When an O atom (bonded to 3 In and 1 Ga; to 2 In and 1 Ga without the defect; 3.14 Å from the defect) at an O vacancy holding two H (charge 0; as one H on metal and a hydroxyl; the missing O was bonded to 3 In; nearest metals In at 2.0 Å, In at 2.1 Å, In at 2.3 Å, Zn at 3.0 Å and Zn at 3.2 Å) in InGaZnO₄ with an amorphous structure is calculated with DFT (r2SCAN) (remark: such values missed their lab check; a learned potential made the glass; it may ionize in a larger cell; includes a lasting rearrangement of the glass), the ¹⁷O quadrupole coupling constant (C_Q) is -1.65 MHz and the η (EFG) is 0.78.